Computed values

PET-MAD-S 1.6 (machine-learned potential) predicts that orthorhombic Zn3Hg2S4Te (Imm2, no. 44) (+1.6% biaxial strain parallel to (001), zero out-of-plane strain) has a strain energy E_s of 4.788 meV per atom and a direction-averaged in-plane stress σ_ip (positive for tension) of 1.955 GPa.

r²SCAN predicts that ScIn2Al2N5 (R3m) (R3m order with 20% unlike pairs) has an atomic volume of 13 Å3/atom.

vdW-DF-cx gives SrIr2In9 (P6/mmm) (remark: doubtful: it includes the strain energy of another functional's geometry) an E_f of -0.2 eV/atom.

MACE-MPA-0 (machine-learned potential) gives tetragonal ScIrPdB2 (I-4m2, no. 119) (keeping the ScIrCoB2 lattice) a bulk modulus K of 381 GPa.

PBEsol gives CdTiO3 (Pnma) (+1.6% uniaxial strain along [001], other dimensions held) an average electron effective mass of 0.81 m0.

HSE06 gives trigonal CdHgZn4O6 (P3m1, no. 156) an average electron effective mass of 0.19 m0.

B3PW91 predicts that hexagonal Zn3S2Se (P63mc, no. 186) (at p = 6 GPa) has a calculated energy gap of 3.5 eV.

HSE06 predicts that orthorhombic In2BiSe (Imma, no. 74) (remark: doubtful: it includes the strain energy of another functional's geometry) has a ΔE relative to the C2/m configuration of 27.61 meV per atom.